First-principles data

formula, symmetry, method, remark, result
Ag3Al5S9, C2, HSE06, -, calculated band gap 2.9 eV
HfWC2, P6_3/mmc, r2SCAN, -, shear modulus 224 GPa; Young's modulus 546 GPa
NaGdTi16Ge14O48, R3, r2SCAN+U+rVV10, the magnetic order is undecided, magnetic moment 0.1 μB/atom
Lu14ZrTe18, P1, r2SCAN+rVV10, -, magnetic moment 0.0 μB/atom
CuTh2Nb3O12, C2/c, HSE06, -, calculated band gap with spin-orbit coupling 2.65 eV
Mg6AsPN2, R32, r2SCAN+rVV10, -, formation energy -0.9 eV/atom
Mo3O2S4, Cm, HSE06, -, calculated band gap 1.6 eV
TaW3Bi, P4/nmm, r2SCAN+rVV10, -, density 16.25 g/cm³; energy above competing phases 157 meV/atom; cohesive energy 7.14 eV/atom; states at Fermi level 0.43 per eV per atom